DFT results

Compound & Case & Method & Result \\
\hline
the gas-phase ligand exchange Ir(acac)(CO)2 + Si2H6 → IrH(CO)2 + CH3C(O)CHC(CH3)OSiH2SiH3 & acac: acetylacetonate & ωB97X-D3(BJ) & d(Ir–H) of the new bond in the first product 1.54 angstrom; Ir–H Mayer bond order in the first product (new bond) 0.97; Hirshfeld charge of Ir in the first product -0.01 e; interatomic distance R(Si-O) of the newly created bond in the second product 1.70 angstrom; Mayer bond index for the Si-O bond formed in the second product 1.09; Hirshfeld charge of the reaction-site Si atom in the second product 0.28 e \\
gaseous IrH2Cl2⁻ & singlet, anion of: dichlorodihydridoiridium & ωB97X-D3(BJ) & central atom–ligand distance d(Ir–H) 1.530 angstrom; central atom–ligand distance d(Ir–Cl) 2.330 angstrom; Cl–Ir–Cl angle 167 °; Cl-Ir-H bond angle (min.) 94 °; largest ∠Cl–Ir–H 95 °; H–Ir–H angle 88 ° \\
gaseous IrH2Cl⁺ & doublet, cation of: chlorodihydridoiridium & ωB97X-D3(BJ) & central atom–ligand distance d(Ir–H) 1.528 angstrom; d(Ir–Cl) 2.106 angstrom; angle Cl-Ir-H 93 °; H–Ir–H angle 75 ° \\
formation of IrH(CO)$_2$ and BH$_2$OC(CH$_3$)(CHC(CH$_3$)(O)) from Ir(acac)(CO)$_2$ and BH$_3$ via gas-phase ligand exchange & acac: acetylacetonate & ωB97X-D3(BJ) & d(Ir–H) of the new bond in the first product 1.54 angstrom; Ir–H Mayer bond order in the first product (new bond) 0.97; Hirshfeld charge of Ir in the first product -0.01 e; interatomic distance R(B-O) of the newly created bond in the second product 1.53 angstrom; Mayer bond index for the B-O bond formed in the second product 1.58; Hirshfeld partial charge q(B) in the second product 0.06 e \\
gaseous IrHCl2 & name: dichlorohydridoiridium & ωB97X-D3(BJ) & d(Ir–H) 1.537 angstrom; central atom–ligand distance d(Ir–Cl) 2.183 angstrom; Cl–Ir–Cl angle 171 °; Cl-Ir-H bond angle (min.) 94 °; largest ∠Cl–Ir–H 95 ° \\
gaseous IrH(PF3)⁻ & doublet, anion of: hydrido(trifluorophosphine)iridium & ωB97X-D3(BJ) & d(Ir–H) 1.718 angstrom; d(Ir–P) 2.090 angstrom; angle H-Ir-P 180 ° \\
gaseous IrH(CO)2 & name: dicarbonylhydridoiridium & ωB97X-D3(BJ) & d(Ir–H) 1.535 angstrom; central atom–ligand distance d(Ir–C) 1.905 angstrom; C–Ir–C angle 154 °; angle C-Ir-H 85 ° \\
gaseous IrH(CO) & name: carbonylhydridoiridium & ωB97X-D3(BJ) & d(Ir–H) 1.536 angstrom; d(Ir–C) 1.765 angstrom; angle C-Ir-H 87 ° \\
gaseous IrH2F2 & name: difluorodihydridoiridium & ωB97X-D3(BJ) & central atom–ligand distance d(Ir–H) 1.522 angstrom; central atom–ligand distance d(Ir–F) 1.895 angstrom; F–Ir–F angle 171 °; F-Ir-H bond angle (min.) 93 °; largest ∠F–Ir–H 94 °; H–Ir–H angle 75 ° \\